Calculated properties

hexagonal Hf-Zr-Al compound HfZrAl (P63/mmc) by vdW-DF -> incompressibility 105 GPa
tetragonal Ru-Ni-Al compound RuNi3Al4 (P4/mmm) by r²SCAN -> incompressibility 188 GPa
HfCrIr6 (P4/mmm) by LDA -> incompressibility 345 GPa
trigonal Co-Cu-Al compound Co3CuAl4 (P3m1) by r2SCAN+rVV10 -> incompressibility 129 GPa